- Ca2Ga2O5 [Ima2], Cd substituting for Ga (4-fold site), 25% Cd: DFT (r2SCAN) (remark: doubtful: the moment doesn't fit the electron count, so bands are partly filled on this k-mesh) calculated widest gap near the Fermi level 2.949 eV, calculated gap between filled and empty levels 0.000 eV
- orthorhombic CsHg<sub>2</sub>InSe<sub>4</sub> [I222]: hybrid DFT (HSE06) calculated widest gap near the Fermi level 2.464 eV, calculated gap between filled and empty levels 2.464 eV